With HSE06, we obtain for a film, in (001) orientation, of ZrTi₃Nb₃ (around 15 Å in thickness, indices relative to the ordered structure's axes, outermost Zr exchanged for Sc) a calculated energy gap of 0.00 eV.

Calculations on an YMoN₃(010) slab (space group P2₁/m) (film thickness 7.3 Å) with HSE06 yield an electron affinity χ of 2.53 eV.

Calculations on a MgLaAgSi₂(100) slab (space group I-4m2) (film thickness 4.2 Å) with HSE06 (remark: doubtful: it includes the strain energy of another functional's geometry) yield a specific surface energy of 1.14 J/m2.

With PBEsol, we obtain for SrLa₄Ag₅ (space group P4/mmm) a lowest optical phonon frequency at Γ (imaginary shown as negative) of 27.80 cm^-1.